Computed values

* LuTi2Ni4Pd5 (space group P4/mmm): r2SCAN formation energy -0.55 eV per atom
* La2Be29Si4 (space group P321): r2SCAN volume 10.4 Å³ per atom